{"compound": "beta-trisilicon tetranitride", "system": "B_{Si}-Si_{N} pair, at the N site with 3 Si neighbors (average distance 1.73 Å), spin moment 0 μB in the +2 charge state and 1 μB in the +1 charge state", "method": "DD-r2SCAN", "remark": "such values missed their lab check", "relaxation energy in charge state +2, from the equilibrium geometry of charge state +1 [eV]": 1.30, "Huang–Rhys factor in charge state +2, starting from the geometry of charge state +1": 28, "energy of the effective phonon mode at charge +2, 1D configuration coordinate for the +2/+1 transition [meV]": 41, "relaxation energy in charge state +1, from the equilibrium geometry of charge state +2 [eV]": 1.68, "Huang–Rhys factor in charge state +1, starting from the geometry of charge state +2": 36, "energy of the effective phonon mode at charge +1, 1D configuration coordinate for the +2/+1 transition [meV]": 43}
{"compound": "hexagonal lanthanum(III) oxide", "space_group": "P-3m1", "system": "point defect Sn_{La}, total spin moment of 1 μB in the 0 charge state and 0 μB in the -1 charge state", "method": "r2SCAN", "remark": "one charge is never the lowest (negative U); such values missed their lab check", "relaxation energy in charge state 0, from the equilibrium geometry of charge state -1 [eV]": 1.10, "Huang–Rhys factor in charge state 0, starting from the geometry of charge state -1": 28, "energy of the effective phonon mode at charge 0, 1D configuration coordinate for the 0/-1 transition [meV]": 34, "relaxation energy in charge state -1, from the equilibrium geometry of charge state 0 [eV]": 1.16, "Huang–Rhys factor in charge state -1, starting from the geometry of charge state 0": 33, "energy of the effective phonon mode at charge -1, 1D configuration coordinate for the 0/-1 transition [meV]": 30}
{"compound": "monoclinic HfO2", "space_group": "P21/c", "system": "W on Hf's site next to interstitial H, net spin 0 μB at charge +3 and 1 μB at charge +2", "method": "HSE06", "remark": "the pair isn't bound at some charges; such values missed their lab check", "relaxation energy in charge state +3, from the equilibrium geometry of charge state +2 [eV]": 0.90, "Huang–Rhys factor in charge state +3, starting from the geometry of charge state +2": 17, "energy of the effective phonon mode at charge +3, 1D configuration coordinate for the +3/+2 transition [meV]": 47, "relaxation energy in charge state +2, from the equilibrium geometry of charge state +3 [eV]": 0.94, "Huang–Rhys factor in charge state +2, starting from the geometry of charge state +3": 17, "energy of the effective phonon mode at charge +2, 1D configuration coordinate for the +3/+2 transition [meV]": 46}
{"compound": "alpha-aluminium oxide", "space_group": "R-3c", "system": "point defect Fe_{i}, total spin moment of 1 μB in the -1 charge state and 2 μB in the -2 charge state", "method": "r2SCAN", "remark": "one charge is never the lowest (negative U); the spin is unsure; a lower electronic state was found; such values missed their lab check", "relaxation energy in charge state -1, from the equilibrium geometry of charge state -2 [eV]": 1.84}